First-principles data

Formula, System, Functional, Remark, "O 1s core-level binding energy (CLBE, from the surface's pre-adsorption vacuum level, aligned to one measured peak) [eV]", O 1s BE shift from the substrate signal [eV]
"hydroxylated monoclinic HfO2(-111), with 2.3 terminal OH and 2.3 bridging OH per nm²", "surface O atom (bonded to 3 Hf, and to Zr of the adsorbate; 1.5 Å below the adsorbate-free surface's top heavy atom) beside the adsorbed product of the step O-H* + O-Zr(C5H5)(NMe2)2* → (O)2Zr(C5H5)(NMe2)* + HNMe2 (earlier: ZrCp(NMe2)3 binds at O-H and loses NMe2 as HNMe2), coverage 0.76 per nm²", PBEsol ΔSCF on r²SCAN+rVV10 geometries, "its lab check passed, but had no case like this; the product may have lower forms", 535.34, -0.01
"silanol-terminated SiO2 (α-cristobalite, (101) face) with 4.9 single ≡Si–OH sites per nm²", "O atom (in F4HO2W; bonded to H and O; donating an H bond to O) of the adsorbed product of the step O-WF5* + H2O2 → O-WF4(OOH)* + HF (earlier: WF6 binds at O-H and loses F as HF), coverage 0.61 per nm²", HSE06 ΔSCF on r²SCAN+rVV10 geometries, "its lab check passed, but had no case like this; the product may have lower forms; less sure, as electrons probably drifted into a level that the hole pulls down", 539.76, 1.81